We ran PBE on Li<sub>2</sub>ZnSnS<sub>4</sub> [I-42m] (under uniaxial strain of -0.75% in the [100] direction) and found that its E<sub>strain</sub> is 0.107 meV per atom and its uniaxial normal stress (compression negative) is -0.214 GPa.
When SiGe7 [Cm] (-2% biaxial strain in the (010) plane) is calculated with PET-OMAD-S (machine-learned potential), the E<sub>strain</sub> is 8.190 meV per atom and the average of the two in-plane principal stresses (tension taken as positive) is -2.925 GPa.
When cubic Laves phase Au<sub>2</sub>Pb (+1.2% (110) biaxial strain) is calculated with PBEsol, the E<sub>strain</sub> is 2.428 meV per atom and the average of the two in-plane principal stresses (tension taken as positive) is 1.561 GPa.
We ran PBEsol on Pb<sub>4</sub>SnSe<sub>5</sub> [I4/mmm] ([100]–[001] shear strain: +2.25%) and found that its E<sub>strain</sub> is 0.743 meV per atom and its shear component of the stress tensor is 0.380 GPa.
When Co4SiGe3 [R3] (+1% biaxial strain in the (0001) plane) is calculated with PBEsol, the E<sub>strain</sub> is 2.716 meV per atom and the average of the two in-plane principal stresses (tension taken as positive) is 3.718 GPa.
We ran MACE-MPA-0 (machine-learned potential) on Ba<sub>4</sub>PdO<sub>6</sub> [R-3c] (+0.8% (10-10) biaxial strain) and found that its E<sub>strain</sub> is 0.894 meV per atom and its average of the two in-plane principal stresses (tension taken as positive) is 0.966 GPa.
When In<sub>2</sub>GaPAs<sub>2</sub> [Cm] (under uniaxial strain of +0.5% in the [001] direction) is calculated with PBEsol, the E<sub>strain</sub> is 0.162 meV per atom and the uniaxial normal stress (compression negative) is 0.440 GPa.
When ordered In<sub>0.8</sub>Al<sub>0.2</sub>As [Cm] (under uniaxial strain of +1.5% in the [010] direction) is calculated with PBEsol, the E<sub>strain</sub> is 1.389 meV per atom and the uniaxial normal stress (compression negative) is 1.105 GPa.
When CaMg<sub>2</sub>Bi<sub>2</sub> [P-3m1] ((0001) in-plane biaxial strain of +1%, no out-of-plane cell relaxation) is calculated with PET-OMAD-S (machine-learned potential), the E<sub>strain</sub> is 1.624 meV per atom and the average of the two in-plane principal stresses (tension taken as positive) is 0.874 GPa.
We ran PET-MAD-S 1.6 (machine-learned potential) on CoNiSi2 [Pmn21] (+2% biaxial strain in the (001) plane, other dimensions held) and found that its E<sub>strain</sub> is 11.40 meV per atom and its average of the two in-plane principal stresses (tension taken as positive) is 7.469 GPa.
When Hf<sub>2</sub>NbTa<sub>2</sub>C<sub>5</sub> [Imm2] ([100]–[001] shear strain: +2.25%) is calculated with r²SCAN, the E<sub>strain</sub> is 4.877 meV per atom and the shear component of the stress tensor is 5.957 GPa.
We ran MACE-MPA-0 (machine-learned potential) on Sc3TaO7 [C2221] (+2% biaxial strain in the (001) plane, other dimensions held) and found that its E<sub>strain</sub> is 9.156 meV per atom and its average of the two in-plane principal stresses (tension taken as positive) is 5.784 GPa.
When Zn<sub>3</sub>S<sub>2</sub>Se [Cc] (-2.4% axial strain along [100] at fixed cross-section) is calculated with PET-OMat-S (machine-learned potential), the E<sub>strain</sub> is 4.439 meV per atom and the uniaxial normal stress (compression negative) is -2.839 GPa.
When NbRu3O8 [R-3] (-2.4% uniaxial strain along [1-100]) is calculated with GFN1-xTB (tight binding), the E<sub>strain</sub> is 1.827 meV per atom and the uniaxial normal stress (compression negative) is -3.157 GPa.
When In<sub>3</sub>GaAl<sub>2</sub>Sb<sub>6</sub> [P-4m2] (-2% (001) biaxial strain) is calculated with PBEsol (remark: doubtful), the E<sub>strain</sub> is 5.737 meV per atom.
We ran PBEsol on KH2PO3Te [Cm] (+2.4% uniaxial strain along [010], other dimensions held) and found that its E<sub>strain</sub> is 1.299 meV per atom and its uniaxial normal stress (compression negative) is 1.317 GPa.
We ran PET-OMAD-S (machine-learned potential) on SnSi2CGe2 [Imm2] (-1.2% biaxial strain in the (010) plane) and found that its E<sub>strain</sub> is 3.270 meV per atom and its average of the two in-plane principal stresses (tension taken as positive) is -2.312 GPa.
We ran PET-OMat-S (machine-learned potential) on Ga<sub>2</sub>AlAs<sub>3</sub> [Imm2] (+1.5% (001) biaxial strain) and found that its E<sub>strain</sub> is 3.381 meV per atom and its average of the two in-plane principal stresses (tension taken as positive) is 1.497 GPa.
We ran rigid-ion Morse (force field) on ordered Mg<sub>0.6</sub>Zn<sub>0.4</sub>O [R-3m] (under uniaxial strain of -3% in the [0001] direction) and found that its E<sub>strain</sub> is 7.321 meV per atom and its uniaxial normal stress (compression negative) is -8.161 GPa.
When HfSSe [R3m] (under uniaxial strain of +1.2% in the [1-100] direction) is calculated with r2SCAN+D3(BJ), the E<sub>strain</sub> is 1.299 meV per atom and the uniaxial normal stress (compression negative) is 1.557 GPa.
When rutile GeO<sub>2</sub> [P4<sub>2</sub>/mnm] (+0.5% (001) biaxial strain) is calculated with r²SCAN, the E<sub>strain</sub> is 0.487 meV per atom and the average of the two in-plane principal stresses (tension taken as positive) is 2.099 GPa.
When ordered Sn<sub>0.125</sub>Si<sub>0.875</sub>C [P3m1] (-3% axial strain along [0001] at fixed cross-section) is calculated with GFN1-xTB (tight binding), the E<sub>strain</sub> is 14.78 meV per atom and the uniaxial normal stress (compression negative) is -13.99 GPa.
We ran MACE-MPA-0 (machine-learned potential) on BaSrRu2O6 [Amm2] (+2% uniaxial strain along [100]) and found that its E<sub>strain</sub> is 2.960 meV per atom and its uniaxial normal stress (compression negative) is 3.526 GPa.
When rock salt LiCl [Fm-3m] (+3% (110) biaxial strain) is calculated with PBE+D4, the E<sub>strain</sub> is 6.971 meV per atom and the average of the two in-plane principal stresses (tension taken as positive) is 2.130 GPa.